r²SCAN+rVV10 predicts that polar orthorhombic (Pca21) ZrO2 with N on 3.12% of the anion sites and F on 3.12% of the anion sites (homogeneous switching, Pca2_1 → Pbcm → Pca2_1 with O crossing the cation planes, stress-free Zr32O60N2F2 cell) (remark: not checked against measurements) has a ΔEsw (switching barrier) of 132.5 meV per formula unit, a ΔE between final and initial polarization states, E_final − E_initial, with dopants kept on their original sites of 8.6 meV per formula unit and a switched charge density along c divided by two (Ps) of 65.0 μC/cm2. G0W0@ωB97X-D3(BJ)//ωB97X-D3(BJ) predicts that gaseous ZnMe(NEt2) (name: (diethylamido)(methyl)zinc) has an electron binding energy of occupied level 1, numbered downward from the highest with degenerate levels taken together of 7.7 eV. DFT-r2SCAN gives cleavage along a (100) plane decorated with H interstitials in cubic Cu (Fm-3m) (H coverage 3.92 atoms nm⁻² or 1 per 4 primitive 1×1 cells, no net cell charge, cleavage through a 1.79 Å interlayer gap, H on the relaxed free surface after separation) a workfunction (of the face with H) of 4.6 eV. optB88-vdW on rev-vdW-DF2 geometries gives an ordered monolayer of C6H6O (R-OH → RO* + ½ H2, R = phenyl) on pristine Rh(111) (3.22 molecules/nm², 1 per cell) (remark: this kind of calculation missed its lab check; such changes were mostly too negative; noisy by about 0.05 eV) a work-function modification Δϕ due to the coating of -1.19 eV. LAK + Boltzmann transport with a constant mean free path predicts that monoclinic tantalum sulfide TaS3 (C2/m) (r²SCAN geometry, b < c < a setting) (remark: not checked against measurements; without dispersion, so weakly bound layers or chains may lie too far apart) has a Δρ⊥/ρ0 (orbital, averaged over three axes, Bλ = 100 T·nm) of 2.2 %, a Δρ⊥/ρ0 (orbital, averaged over three axes, Bλ = 1000 T·nm) of 110 %, a longitudinal orbital MR (three-axis average, field × mean free path = 100 T nm) of 2.0 % and a longitudinal orbital MR (three-axis average, field × mean free path = 1000 T nm) of 59 %. DFT-PBEsol gives polar orthorhombic (Pca21) ZrO2 with In on 6.25% of the cation sites and compensating vacancies on 1.56% of the O sites ((111) film at +2% biaxial strain, one quasi-random Zr30In2O63 cell, uniform polarization reversal through the tetragonal structure) (remark: not checked against measurements; probably an upper bound) a ΔEsw (switching barrier) of 21.3 meV per formula unit. PBE0-D3(BJ)/SMD//B3LYP-D4 with no outer waters gives the aqueous conversion of [Pb(H3SiO4)(OH)(H2O)2] (seesaw, singlet, ligand bound by 1 O, protonated at O ×3) to [Pb(H2SiO4)(H2O)] (trigonal pyramidal, singlet, ligand bound by 2 O, protonated at O ×2) (balanced by liquid water; ligand, in any protonation state: silicate) (remark: not checked against measurements) a ΔG⦵ at 25 °C of 13.9 kJ/mol. harmonic transition-state theory on rev-vdW-DF2 gives the reaction N2H4* → 2 NH2* on Ru(0001) precovered with 11.8 F per nm² (1.02 nm² cell) (remark: this method missed its lab check on clean surfaces' barriers; any barrier to entering the layer is left out) a log10(sr) at 300 °C, with sr the reactive sticking coefficient without blocking by the layer of 0.0. CCSD(T) with measured sublimation enthalpies and rev-vdW-DF2's formation energy of the solid gives the reaction 5 TiCpCl3(g) + 21 SiH3Cl(g) → Ti5Si3(s) + 5 CpH(g) + 18 SiH2Cl2(g) + 11 H2(g) a change in enthalpy on reaction, ΔH, at 298 K of 3.27 eV. DFT-r2SCAN predicts that a Ga atom (with a share of the trapped electrons; neighbours O at 1.83, 1.92 and 1.98 Å; nearest metal Ga at 2.47 Å; 1.69 Å from the defect) at an O vacancy (charge 0; the missing O was bonded to 2 Ga; nearest metals Ga at 1.6 Å, Ga at 1.7 Å, Ga at 2.6 Å, In at 3.3 Å and In at 3.5 Å) in amorphous In-Ga oxide (In:Ga = 1:2) (remark: a learned potential made the glass) has a sphere-projected s population difference for the same atom (defective minus defect-free) of 0.09. r²SCAN molecular dynamics gives the recoil ejection of SiF(OH) from the surface of siloxane-bridged (0001) face of α-quartz SiO2, starting bare, with an added HF loading of 3.5 per nm² (outward-normal kick to SiF(OH) (2× Si-O surface bonds, Si at −2.08 Å relative to the highest atom), 1.44 nm² cell area, 0 K, one trajectory, 19.79 eV recoil, fragment comprising the kicked atoms and ligands that remained bound to them, less any that dissociated) a greatest force pulling the departing fragment back of 9.54 eV/Å and a height gained by the departing fragment at the maximum pull-back force of 0.93 Å. rev-vdW-DF2 predicts that the reaction MoCp2Cl2* + H* → MoCpCl2* + CpH* on Mo(110) precovered with 11.4 H per nm² (slab cell with a surface area of 1.75 nm²) (remark: this method missed its lab check on clean surfaces' barriers; the clean surface was searched harder than the layer; only an estimate, as no saddle converged; it binds differently on the clean surface; the clean surface's cell may differ in width; the clean surface's value is doubtful) has a transition-state energy relative to that on the clean surface, both referenced to the gas phase of 0.88 eV. DFT-r2SCAN gives a defect pair of a H interstitial and C substituting for As in aluminum arsenide AlAs (charge 0, C3v symmetry, local vibrational mode: the 2nd highest of 9, 2-fold degenerate) a kinetic energy distribution (KED) fraction for the C atom in the defect of 0.59, a kinetic energy distribution (KED) fraction for the H atom in the defect of 0.33, a fractional contribution to the mode's kinetic energy from the largest contributor of 3 aluminum atoms 2.02 Å from the defect's carbon of 0.03, a mode kinetic energy fraction on Al at 2.02 Å from the defect C atom (2nd highest value among 3 such neighbors) of 0.03 and a proportion of the vibrational mode's kinetic energy carried by an Al neighbour 2.02 Å away from the C of the defect (3rd greatest share of 3 such neighbours) of 0.03. rev-vdW-DF2 on r²SCAN+rVV10 geometries gives one He atom in amorphous SiOₓ with x = 1.75 (modelled as Si40O70) (at one cell's bottleneck, in a ring of 7 Si and 7 O atoms, centred 2.07 Å from the nearest atom of the undisturbed glass, closest contact He to O 2.28 Å) (remark: not checked against measurements; the glass is a bond-switching model; a structure isn't fully relaxed) an activation energy for diffusion, from the most stable site to the top of the easiest path through the glass of 0.51 eV. DFT-r2SCAN gives a Ga atom (bonded to 5 O; 3.99 Å from the defect) at interstitial H (charge +1; as a hydroxyl; nearest metals Ga at 2.3 Å, In at 2.4 Å, Ga at 2.5 Å, In at 2.7 Å and Ga at 2.8 Å) in amorphous In-Ga-O with In:Ga = 1:5 (remark: such values missed their lab check; a learned potential made the glass) a gallium-71 quadrupolar coupling C_Q of 28.5 MHz and a quadrupole asymmetry parameter η of 0.21. transition-state theory on HSE06-D3(BJ)//r²SCAN+rVV10 predicts that the reaction SiF4(g) → SiF3* + F* (dissociative adsorption) at the two atoms of one dimer (bare Si and bare Si) on 3C-SiC(001)-2x1, H-covered except at the site (in-plane supercell area 1.52 nm²) (remark: r2SCAN+rVV10 missed its lab check on barriers) has a log10 of the rate in s⁻¹ per unoccupied site for gas-phase reactant at 1 Torr crossing the barrier at 1100 °C of 3.0, a log10 of the rate in s⁻¹ per unoccupied site for gas-phase reactant at 1 Torr crossing the barrier at 1350 °C of 3.0 and a log10 of the rate in s⁻¹ per unoccupied site for gas-phase reactant at 1 Torr crossing the barrier at 1600 °C of 3.0.